Simulation summary

formula; symmetry; experiment; functional; enthalpy of formation [eV/atom]
La2Cu3Ge; Pmm2; -; SOGGA11; -0.4
In2GaAs2Sb; #164; -; r²SCAN+SOC; -0.1
MoTa2W3; P4/mmm; -; PBEsol; -0.1
Zr2Ge; P4/nmm; -; r²SCAN-L; -0.7
ordered LaSb0.5As0.5; #166; -; PET-OMAD-S (machine-learned potential); -1.2
Gd3RhZn2; #123; -; r2SCAN; -0.5
K2CdSiS4; #121; -; PBEsol; -1.0
ZrNbVN3; Cm; -; r2SCAN; -1.3
RbSeO4; #2; -; HSE06; -0.9
trilithium arsenide; #194; formation enthalpy = -340 kJ/mol; BEEF-vdW; -0.7
SrRhGa3; #107; -; HSE06; -0.6
ordered In0.5Ga0.5P0.25As0.75; #156; -; r2SCAN; -0.4